{"formula": "SrCrSeO6", "sg": "C2", "xc": "r2SCAN meta-GGA", "Θ_CW [K]": -36}